Calculated properties

According to RPBE//r2SCAN+rVV10, the etch step (*O)SiF3 + HF(g) + HF(g) → *OH + HF(g) + SiF4(g) (HF breaking the last Si-O back bond, with a second HF as the proton's relay; once the site has reacted with 2 HF) on α-cristobalite SiO2(101) with 4.9 F per nm² (1.63 nm² cell) (remark: r2SCAN+rVV10 missed its lab check on barriers) has a transition-state energy minus the sum of the isolated reactant energies of 1.42 eV and a reverse barrier height measured from the adsorbed product state of 1.67 eV.